Q: What does DFT-r2SCAN give for a Ga atom (with a share of the trapped electrons; neighbours O at 1.87, 1.90 and 1.93 Å; nearest metal Zn at 2.43 Å; 4.28 Å from the defect) at an O vacancy holding one H (charge -1; as H on metal; the missing O was bonded to 1 Ga and 3 Zn; nearest metals Zn at 1.7 Å, Zn at 1.9 Å, Ga at 2.2 Å, Zn at 2.6 Å and Ga at 3.2 Å) in amorphous Ga-Zn oxide (Ga:Zn = 1:1) (remark: such values missed their lab check; a learned potential made the glass; metals trap two of the electrons)?
A: The ⁷¹Ga quadrupolar coupling constant C_Q is -22.6 MHz and the EFG asymmetry parameter η is 0.49.

Q: What does DFT-r2SCAN give for a Ga atom (bonded to 4 O; 3.25 Å from the defect) at interstitial H (charge -1; as H on metal; nearest metals In at 1.8 Å, Ga at 2.9 Å, Ga at 3.0 Å, Ga at 3.2 Å and Ga at 3.3 Å) in amorphous InGaO_x (In/Ga = 1/1) (remark: such values missed their lab check; a learned potential made the glass; usually not the lowest form at this charge)?
A: The ⁷¹Ga quadrupolar coupling constant C_Q is 24.1 MHz and the EFG asymmetry parameter η is 0.47.

Q: What does DFT-r2SCAN give for a Ga atom (bonded to 4 O; 3.35 Å from the defect) at interstitial H (charge +1; as a hydroxyl; nearest metals Ga at 2.5 Å, Ga at 2.6 Å, Ga at 2.7 Å, Zn at 2.9 Å and Ga at 2.9 Å) in amorphous GaZnO_x (Ga/Zn = 2/1) (remark: such values missed their lab check; a learned potential made the glass; includes a lasting rearrangement of the glass)?
A: The ⁷¹Ga quadrupolar coupling constant C_Q is 18.7 MHz and the EFG asymmetry parameter η is 0.76.

Q: What does HSE06 on r2SCAN geometries give for a Ga atom (bonded to 5 O; 3.97 Å from the defect) at interstitial H (charge +1; as a hydroxyl; nearest metals Ga at 2.4 Å, In at 2.5 Å, In at 2.8 Å, In at 2.9 Å and In at 3.0 Å) in a-InGaZnO (In:Ga:Zn = 3:2:1) (remark: such values missed their lab check; a learned potential made the glass)?
A: The ⁷¹Ga quadrupolar coupling constant C_Q is 16.4 MHz.

Task: estimate the HSE06 on r2SCAN geometries result for a Ga atom (bonded to 5 O; 3.53 Å from the defect) at an O vacancy holding two H (charge +2; as one H on metal and a hydroxyl; the missing O was bonded to 3 Ga; nearest metals Ga at 1.8 Å, Ga at 2.0 Å, Ga at 2.2 Å, Ga at 3.1 Å and Zn at 3.6 Å) in amorphous GaZnO_x (Ga/Zn = 5/1) (remark: such values missed their lab check; a learned potential made the glass).
Answer: ⁷¹Ga quadrupolar coupling constant C_Q 11.9 MHz

Task: estimate the HSE06 on r2SCAN geometries result for a Ga atom (bonded to 5 O at 1.85 to 2.04 Å) in a-InGaZnO (In:Ga:Zn = 1:4:1) (sample 5, generated by quenching, no defect introduced) (remark: such values missed their lab check; a learned potential made the glass).
Answer: ⁷¹Ga quadrupolar coupling constant C_Q -15.0 MHz

Task: estimate the DFT-r2SCAN result for a Ga atom (bonded to 4 O at 1.82 to 1.84 Å) in amorphous In-Ga-Zn oxide (In:Ga:Zn = 2:3:1) (defect-free, quenched sample 6) (remark: such values missed their lab check; a learned potential made the glass).
Answer: ⁷¹Ga quadrupolar coupling constant C_Q 18.8 MHz and EFG asymmetry parameter η 0.33

Task: estimate the LAK on r2SCAN geometries result for a Ga atom (bonded to 4 O; 3.34 Å from the defect) at an O vacancy (charge +2; the missing O was bonded to 1 In and 2 Ga; nearest metals Ga at 2.2 Å, In at 2.3 Å, Ga at 2.7 Å, Ga at 2.9 Å and Ga at 3.3 Å) in amorphous InGaO_x (In/Ga = 1/5) (remark: such values missed their lab check; a learned potential made the glass).
Answer: ⁷¹Ga quadrupolar coupling constant C_Q 11.0 MHz

Q: What does HSE06 on r2SCAN geometries give for a Ga atom (neighbours O at 1.83, 1.83, 1.85 and 1.95 Å; nearest metal Ga at 2.95 Å; 2.27 Å from the defect) at interstitial H (charge +1; as a hydroxyl; nearest metals Ga at 2.3 Å, Zn at 2.4 Å, Zn at 2.5 Å, Zn at 2.7 Å and Ga at 2.9 Å) in a-InGaZnO (In:Ga:Zn = 1:3:2) (remark: such values missed their lab check; a learned potential made the glass; includes a lasting rearrangement of the glass)?
A: The ⁷¹Ga quadrupolar coupling constant C_Q is 27.0 MHz and the EFG asymmetry parameter η is 0.48.

Q: What does HSE06 on r2SCAN geometries give for a Ga atom (bonded to 5 O at 1.83 to 2.29 Å) in amorphous InGaO_x (In/Ga = 2/1) (sample 5, generated by quenching, no defect introduced) (remark: such values missed their lab check; a learned potential made the glass)?
A: The ⁷¹Ga quadrupolar coupling constant C_Q is 15.5 MHz.

Q: What does DFT-r2SCAN give for a Ga atom (bonded to 5 O at 1.88 to 1.96 Å) in Ga2O3 in the amorphous state (sample 6, generated by quenching, no defect introduced) (remark: such values missed their lab check; a learned potential made the glass)?
A: The ⁷¹Ga quadrupolar coupling constant C_Q is 19.3 MHz and the EFG asymmetry parameter η is 0.31.

Task: estimate the DFT-r2SCAN result for a Ga atom (bonded to 4 O; 3.88 Å from the defect) at an O vacancy (charge 0; the missing O was bonded to 2 In, 1 Ga and 1 Zn; nearest metals In at 1.7 Å, In at 1.9 Å, Zn at 2.6 Å, Ga at 3.2 Å and Ga at 3.3 Å) in a-InGaZnO (In:Ga:Zn = 5:1:3) (remark: such values missed their lab check; a learned potential made the glass).
Answer: ⁷¹Ga quadrupolar coupling constant C_Q -11.0 MHz and EFG asymmetry parameter η 0.89

Task: estimate the LAK on r2SCAN geometries result for a Ga atom (bonded to 5 O; 3.06 Å from the defect) at an O vacancy with one H 2.7 Å away (charge -1; as H on metal; the missing O was bonded to 1 In, 1 Ga and 1 Zn; the metals nearest to the vacant site are In at 1.3 Å, Ga at 1.6 Å, Zn at 2.7 Å, In at 3.1 Å and Ga at 3.4 Å) in a-InGaZnO4 (cooling rate 270 K/ps) (remark: such values missed their lab check; a learned potential made the glass; metals trap two of the electrons, and in HSE06 such forms are almost never as stable as charge +1).
Answer: ⁷¹Ga quadrupolar coupling constant C_Q -14.3 MHz

Task: estimate the DFT-r2SCAN result for a Ga atom (bonded to 4 O at 1.79 to 1.94 Å) in a-InGaZnO (In:Ga:Zn = 2:1:2) (sample 7, generated by quenching, no defect introduced) (remark: such values missed their lab check; a learned potential made the glass).
Answer: ⁷¹Ga quadrupolar coupling constant C_Q 33.0 MHz and EFG asymmetry parameter η 0.47

Task: estimate the LAK on r2SCAN geometries result for a Ga atom (bonded to 4 O; 3.24 Å from the defect) at interstitial H (charge -1; as H on metal; nearest metals Zn at 1.6 Å, Zn at 2.0 Å, Zn at 2.4 Å, Ga at 2.5 Å and Ga at 2.9 Å) in amorphous Ga-Zn oxide (Ga:Zn = 1:2) (remark: such values missed their lab check; a learned potential made the glass; usually not the lowest form at this charge; includes a lasting rearrangement of the glass; the sign means little, as η is near 1).
Answer: ⁷¹Ga quadrupolar coupling constant C_Q 13.0 MHz

Q: What does DFT-r2SCAN give for a Ga atom (bonded to 4 O; 3.15 Å from the defect) at interstitial H (charge -1; as H on metal; nearest metals Zn at 1.6 Å, Zn at 1.9 Å, Ga at 2.5 Å, Zn at 2.6 Å and Ga at 3.0 Å) in amorphous In-Ga-Zn oxide (In:Ga:Zn = 1:1:2) (remark: such values missed their lab check; a learned potential made the glass; usually not the lowest form at this charge)?
A: The ⁷¹Ga quadrupolar coupling constant C_Q is -7.2 MHz and the EFG asymmetry parameter η is 0.75.

Task: estimate the DFT-r2SCAN result for a Ga atom (bonded to 4 O; 3.95 Å from the defect) at interstitial H (charge +1; as a hydroxyl; nearest metals Zn at 2.6 Å, Zn at 2.6 Å, Zn at 2.7 Å, Zn at 3.1 Å and Ga at 3.4 Å) in amorphous Ga-Zn oxide (Ga:Zn = 1:5) (remark: such values missed their lab check; a learned potential made the glass; includes a lasting rearrangement of the glass; the sign means little, as η is near 1).
Answer: ⁷¹Ga quadrupolar coupling constant C_Q -14.7 MHz and EFG asymmetry parameter η 0.97

Task: estimate the LAK on r2SCAN geometries result for a Ga atom (bonded to 5 O; 2.38 Å from the defect) at interstitial H (charge +1; as a hydroxyl; nearest metals Ga at 2.4 Å, Zn at 2.6 Å, Ga at 2.7 Å, Ga at 3.3 Å and In at 3.4 Å) in a-InGaZnO (In:Ga:Zn = 1:2:1) (remark: such values missed their lab check; a learned potential made the glass).
Answer: ⁷¹Ga quadrupolar coupling constant C_Q -12.0 MHz